Simulation summary

formula & space group & functional & V/N [Å3/atom] \\
\hline
Nb6NiBi2 & P-62m & r2SCAN & 19.1 \\